MgPd6Al [#123] was studied in DFT-r2SCAN, where its field gradient Vzz (Mg) equals -0.09 ×10²¹ V/m², its field gradient's asymmetry (Mg) equals 0.00, its quadrupole coupling size (Mg) equals 0.412 MHz, its highest NQR line (Mg) equals 0.124 MHz and its field gradient Vzz (Al) equals -0.04 ×10²¹ V/m².
Within DFT-r2SCAN, LaSc8 [#139] is found to have a field gradient Vzz (La) of -0.75 ×10²¹ V/m², a field gradient's asymmetry (La) of 0.33, a quadrupole coupling size (La) of 3.75 MHz and a highest NQR line (La) of 0.794 MHz.
Within DFT-r2SCAN, TmFe4Ge2 [#136] is found to have a field gradient Vzz (Fe) of -0.71 ×10²¹ V/m², a field gradient's asymmetry (Fe) of 0.98, a field gradient Vzz (Ge) of -1.82 ×10²¹ V/m², a field gradient's asymmetry (Ge) of 0.22, a quadrupole coupling size (Ge) of 8.61 MHz and a highest NQR line (Ge) of 1.43 MHz.
Within DFT-r2SCAN, RaBiO(BO3) [#62] is found to have a field gradient Vzz (B) of 3.07 ×10²¹ V/m², a field gradient's asymmetry (B) of 0.09, a quadrupole coupling size (B) of 3.01 MHz and a highest NQR line (B) of 1.51 MHz.
Within DFT-r2SCAN, Co7Ga [#225] is found to have a field gradient Vzz (Ga) of 0.00 ×10²¹ V/m².
La2YPdPt2Sn3 [#38] was studied in DFT-r2SCAN, where its field gradient Vzz (Pd) equals 1.18 ×10²¹ V/m², its field gradient's asymmetry (Pd) equals 0.13, its quadrupole coupling size (Pd) equals 18.9 MHz and its highest NQR line (Pd) equals 5.64 MHz.
ScZr2Se [#63] was studied in DFT-r2SCAN, where its field gradient Vzz (Sc) equals 4.79 ×10²¹ V/m², its field gradient's asymmetry (Sc) equals 0.29, its quadrupole coupling size (Sc) equals 25.5 MHz, its highest NQR line (Sc) equals 5.41 MHz, its field gradient Vzz (Zr) equals -2.75 ×10²¹ V/m² and its field gradient's asymmetry (Zr) equals 0.61.
Within r2SCAN+rVV10, CaGa2Te4 [#66] is found to have a field gradient Vzz (Ca) of -0.77 ×10²¹ V/m², a field gradient's asymmetry (Ca) of 0.99, a quadrupole coupling size (Ca) of 0.764 MHz, a highest NQR line (Ca) of 0.146 MHz, a field gradient Vzz (Ga) of -1.13 ×10²¹ V/m² and a field gradient's asymmetry (Ga) of 0.87.
Ta11Ru [#71] was studied in DFT-r2SCAN, where its field gradient Vzz (Ru) equals -0.61 ×10²¹ V/m², its field gradient's asymmetry (Ru) equals 0.53, its quadrupole coupling size (Ru) equals 6.77 MHz and its highest NQR line (Ru) equals 1.93 MHz.
Within DFT-r2SCAN, Mn3Pd2Au [#123] is found to have a field gradient Vzz (Pd) of 4.27 ×10²¹ V/m², a field gradient's asymmetry (Pd) of 0.00, a quadrupole coupling size (Pd) of 68.2 MHz and a highest NQR line (Pd) of 20.5 MHz.
Within r2SCAN+U, CsK4Pu3O12 [#12] is found to have a field gradient Vzz (Cs) of -3.16 ×10²¹ V/m², a field gradient's asymmetry (Cs) of 0.15, a quadrupole coupling size (Cs) of 0.262 MHz and a highest NQR line (Cs) of 0.056 MHz.
Within DFT-r2SCAN, RhRuNbO6 [P-31c] is found to have a field gradient Vzz (Nb) of -2.61 ×10²¹ V/m², a field gradient's asymmetry (Nb) of 0.00, a quadrupole coupling size (Nb) of 20.2 MHz, a highest NQR line (Nb) of 3.37 MHz, a field gradient Vzz (O) of 8.77 ×10²¹ V/m² and a field gradient's asymmetry (O) of 0.75.
Hf5Ru4Cu [#123] was studied in DFT-r2SCAN, where its field gradient Vzz (Cu) equals 0.56 ×10²¹ V/m², its field gradient's asymmetry (Cu) equals 0.00, its quadrupole coupling size (Cu) equals 2.98 MHz and its highest NQR line (Cu) equals 1.49 MHz.
Within DFT-r2SCAN, PdPt5Cu4 [#123] is found to have a field gradient Vzz (Pd) of 1.22 ×10²¹ V/m², a field gradient's asymmetry (Pd) of 0.00, a quadrupole coupling size (Pd) of 19.5 MHz and a highest NQR line (Pd) of 5.86 MHz.
Within DFT-r2SCAN, LaNi2SnGe [#129] is found to have a field gradient Vzz (Ge) of -0.49 ×10²¹ V/m², a field gradient's asymmetry (Ge) of 0.00, a quadrupole coupling size (Ge) of 2.32 MHz and a highest NQR line (Ge) of 0.386 MHz.
Within DFT-r2SCAN, YHf2Cu4Si4 [#71] is found to have a field gradient Vzz (Cu) of -1.28 ×10²¹ V/m², a field gradient's asymmetry (Cu) of 0.84, a quadrupole coupling size (Cu) of 6.83 MHz and a highest NQR line (Cu) of 3.80 MHz.